Calculated properties

With DFT-PBEsol, we obtain for fluorite ThO2 (-1.5% uniaxial strain along [111]) an energy relative to the unstrained cell of 2.264 meV/atom and a uniaxial stress, positive in tension of -3.249 GPa.
With DFT-HSE06, we obtain for Ag3CuCl4 (I-42m) (+2.4% biaxial strain in the (100) plane) a lattice constant c of 12.02 Å, a density of 4.271 g/cm³, a mean distance to the nearest neighbour of 2.466 Å, a shortest distance from Ag to its first shell of neighbours of 2.625 Å, a longest distance from Ag to its first shell of neighbours of 2.631 Å and a strain normal to the (100) plane of -4.187 %.
Calculations on FrK2F3 (P-3m1) (+2.4% uniaxial strain along [0001], other dimensions held) with DD-RSH-CAM (remark: doubtful: the differences between the cells may be largely numerical noise or rounding) yield a computed band gap of 10.81 eV.
Calculations on TiAuIn (P63/mmc) with DFT-HSE06 (remark: without LO-TO splitting) yield a highest zone-center phonon of 200 cm-1.